Formula, System, Theory, Remark, Result
wurtzite-phase GaN(0001) film with top and bottom RuAl(110) electrodes shorted together, "8 cation layers thick, CsCl-type RuAl strained to match the film, abrupt interfaces, single domain", LDA on r2SCAN+rVV10 geometries, the same calculation in r2SCAN+rVV10 missed its lab check; the electrode is strained by up to 7.6%; includes any change in the interface's bonding, electron barrier change ΔΦn upon polarization switching (away from the electrode minus toward it) -0.35 eV
zero-bias junction of FE Hf0.5Zr0.5O2(001) (Pca2_1) with Mo-terminated MoN(0001) on both sides, "ferroelectric: ordered alloy, 8 cation layers, single domain, electrodes: NiAs-type MoN strained to the ferroelectric, interfaces: abrupt, polarization reference: cubic fluorite", PBEsol on r2SCAN+rVV10 geometries, the same calculation in r2SCAN+rVV10 missed its lab check; the electrode is strained by up to 8.1%; includes any change in the interface's bonding, electron barrier change ΔΦn upon polarization switching (away from the electrode minus toward it) -0.70 eV
polar Pca2_1 Hf0.5Zr0.5O2(111) slab between the (0001) faces of two ruthenium electrodes shorted together, "6 cation planes thick, ordered alloy, hcp Ru strained to fit the film, abrupt single-domain model, polarization counted from cubic fluorite, with Nb in place of all the outermost cations and 1/2 O added for each outermost cation at its top interface, at the bottom electrode", PBEsol on r2SCAN+rVV10 geometries, the same calculation in r2SCAN+rVV10 missed its lab check; includes any change in the interface's bonding, electron barrier change ΔΦn upon polarization switching (away from the electrode minus toward it) -0.10 eV
wurtzite-type Al0.67Sc0.33N(0001) capacitor with Al-terminated RhAl(001) electrodes at zero bias, "film thickness: 8 cation planes, alloy order: zigzag minority-cation chains, electrodes: CsCl-type RhAl strained to the film, interfaces: abrupt, single domain", PBEsol on r2SCAN+rVV10 geometries, the same calculation in r2SCAN+rVV10 missed its lab check; the electrode is strained by up to 5.3%; a band edge may be pinned at the Fermi level; includes any change in the interface's bonding, electron barrier change ΔΦn upon polarization switching (away from the electrode minus toward it) -1.01 eV
a shorted capacitor of wurtzite Al0.67Sc0.33N (0001) between Si-ended NiSi2(111) electrodes, "8 cation planes thick, ordered alloy with zigzag chains of the rarer cation, fluorite-type NiSi2 strained to fit the film, abrupt single-domain model", PBEsol with a finer k-mesh on r2SCAN+rVV10 geometries, the same calculation in r2SCAN+rVV10 missed its lab check; includes any change in the interface's bonding, electron barrier change ΔΦn upon polarization switching (away from the electrode minus toward it) -0.04 eV
short-circuited Pt(111)/wurtzite AlN(0001)/Pt(111) capacitor, "single-domain film of 10 cation layers, abrupt interfaces, fcc-Pt coherently strained to the film", RPBE on r2SCAN+rVV10 geometries, the same calculation in r2SCAN+rVV10 missed its lab check; an electrode reconstructed; includes any change in the interface's bonding, electron barrier change ΔΦn upon polarization switching (away from the electrode minus toward it) -0.03 eV
Pca2_1 Hf0.5Zr0.5O2(001) ferroelectric capacitor with IrAl(110) top and bottom electrodes in short circuit, "ferroelectric: ordered alloy, 8 cation layers, single domain, electrodes: CsCl-type IrAl strained to the ferroelectric, interfaces: abrupt, polarization reference: cubic fluorite", r2SCAN+rVV10, this method missed its lab check; includes any change in the interface's bonding, electron barrier change ΔΦn upon polarization switching (away from the electrode minus toward it) 0.01 eV; thick-film-scaled change in the interfacial barrier EC − EF on ferroelectric switching (P away from minus toward the electrode) 0.01 eV; effective interfacial screening length 0.001 Å
tetragonal P4mm PbTiO3(001) slab between two Ir-terminated IrAl(001) contacts held at the same potential, "16 cation planes thick, ending in TiO2 below and PbO above, CsCl-type IrAl strained to fit the film, abrupt single-domain model, at the bottom electrode", PBEsol with a finer k-mesh on r2SCAN+rVV10 geometries, "the same calculation in r2SCAN+rVV10 missed its lab check; the electrode is strained by up to 8.3%; carriers spilled into the film in r2SCAN+rVV10, so barriers and fields reflect a pinned band edge, not the interface; includes any change in the interface's bonding", electron barrier change ΔΦn upon polarization switching (away from the electrode minus toward it) 0.84 eV
a shorted capacitor of wurtzite Al0.67Sc0.33N (0001) between W-ended WN(0001) electrodes, "8 cation planes thick, ordered alloy with zigzag chains of the rarer cation, NiAs-type WN strained to fit the film, abrupt single-domain model", r2SCAN+rVV10, this method missed its lab check; includes any change in the interface's bonding, electron barrier change ΔΦn upon polarization switching (away from the electrode minus toward it) -0.94 eV; thick-film-scaled change in the interfacial barrier EC − EF on ferroelectric switching (P away from minus toward the electrode) -0.88 eV; effective interfacial screening length -0.036 Å
short-circuited Cu(111)/wurtzite Al0.86Sc0.14N(0001)/Cu(111) capacitor, "8 cation monolayers, chemically ordered with zigzag rows of the minor cation, single-domain state, abrupt contacts to fcc Cu strained onto the film", r2SCAN+rVV10, this method missed its lab check; includes any change in the interface's bonding, electron barrier change ΔΦn upon polarization switching (away from the electrode minus toward it) 0.10 eV; thick-film-scaled change in the interfacial barrier EC − EF on ferroelectric switching (P away from minus toward the electrode) 0.10 eV; effective interfacial screening length 0.004 Å
Ir(111)/Pca2_1-ZrO2(111)/Ir(111) junction in short circuit, "6 cation layers thick, fcc Ir strained to match the film, abrupt interfaces, single domain, polarization referenced to cubic fluorite", RPBE on r2SCAN+rVV10 geometries, the same calculation in r2SCAN+rVV10 missed its lab check; includes any change in the interface's bonding, electron barrier change ΔΦn upon polarization switching (away from the electrode minus toward it) -0.18 eV
a shorted capacitor of tetragonal (P4mm) KNbO3 (001) between VO2-ended SrVO3(001) electrodes, "17 cation planes thick, ending in KO, cubic perovskite SrVO3 strained to fit the film, abrupt single-domain model", PBEsol with a finer k-mesh on r2SCAN+rVV10 geometries, "the same calculation in r2SCAN+rVV10 missed its lab check; sensitive to the k-mesh; sensitive to spin; carriers spilled into the film in r2SCAN+rVV10, so barriers and fields reflect a pinned band edge, not the interface; includes any change in the interface's bonding", electron barrier change ΔΦn upon polarization switching (away from the electrode minus toward it) 0.09 eV